Computed values

Mn₃FeGe₂ [Amm2, #38] / r2SCAN meta-GGA / volumetric mass density 7.30 g/cc / energy relative to competing phases 81 meV per atom / E_coh 3.77 eV/atom / DOS(EF) 0.43 per eV per atom
LiMg6Cu [I4/mmm] / r2SCAN meta-GGA / volumetric mass density 2.30 g/cc / energy relative to competing phases 21 meV per atom / DOS(EF) 0.28 per eV per atom